Simulation summary

r²SCAN+U run on Fe₂Bi₂Sr₃O₉ (Imm2, orthorhombic) finished: density = 6.33 g/cm³, E_compound − E_competing phases = 58 meV per atom, electronic DOS g(EF) = 0.11 per eV per atom
DFT-r2SCAN run on ZrK₂SiO₅ (P4/nmm, tetragonal) finished: volume per atom = 15.1 Å^3/atom
r²SCAN+rVV10 run on NiCsI₃ (P6₃/mmc, hexagonal) finished: volume per atom = 35.6 Å^3/atom
r²SCAN+U run on Mn₃PbO₄ (I-42m, tetragonal) finished: volume per atom = 14.9 Å^3/atom
DFT-r2SCAN run on GaCuF₆ (P4₂nm, tetragonal) finished: magnetic moment = 0.00 Bohr magnetons per atom
DFT-PBE run on Rb₃Ta₃O₁₂B₂ (P-62m, hexagonal) finished: volume per atom = 13.7 Å^3/atom
RPBE run on Co2IO6 (P312), compare: mixture finished: RPBE band gap = 0.43 eV
DFT-HSE06 run on La2InS4Cl (Pbam) finished: calculated bandgap energy = 2.08 eV
DFT-HSE06 run on TaSiI₃Cl₅ (Pm, monoclinic) finished: calculated bandgap energy = 2.29 eV
DFT-r2SCAN run on Cd₃MgNaP₃ (P2₁/m, monoclinic) finished: volume per atom = 22.4 Å^3/atom
r²SCAN+U run on KCoO2 (P3121) finished: heat of formation = -1.40 eV per atom
DFT-r2SCAN run on CuMnLi₃P₂ (P4/nmm, tetragonal) finished: density = 3.42 g/cm³, E_compound − E_competing phases = 81 meV per atom, E_coh = 3.27 eV per atom